First-principles data

When Y₃Fe₂Hg in No. 123 is calculated with DFT (r2SCAN) (remark: not the ground state; doubtful: it relaxed to a cell whose proportions differ from the given one's by over 8%), the bulk modulus is 65 GPa.
When Ag₅In in No. 189 is calculated with DFT (PBEsol), the bulk modulus is 110 GPa.
We ran DFT (PBEsol) on ordered Ta₀.₅Nb₁.₅Ni in No. 42 and found that its bulk modulus is 215 GPa.
When ZnCu₂SnTe₃Se in No. 8 is calculated with SevenNet-0 (machine-learned potential), the bulk modulus is 46 GPa.
When Co₂Ge₂Si in No. 164 is calculated with HISS, the bulk modulus is 194 GPa.
We ran DFT (PBEsol) on ordered Hf₀.₅Ti₀.₅N in No. 164 and found that its bulk modulus is 280 GPa.
We ran DFT (PBEsol) on RuCu₂Al in No. 216 and found that its bulk modulus is 188 GPa.
We ran PET-OMat-S (machine-learned potential) on ZrIrAuZn in No. 119 and found that its bulk modulus is 159 GPa.
We ran DFT (PBEsol) on Cd5HgSe4Te2 in P3m1 and found that its bulk modulus is 47 GPa.
When NaSr₂LaSe₄ in No. 10 is calculated with PET-OMAD-S (machine-learned potential), the bulk modulus is 39 GPa.
We ran DFT (PBEsol) on silicon(IV) selenide (SiSe₂) in No. 122 and found that its bulk modulus is 23 GPa.
When Ti₂ZrN₃ in No. 139 is calculated with PET-OMAD-S (machine-learned potential), the bulk modulus is 249 GPa.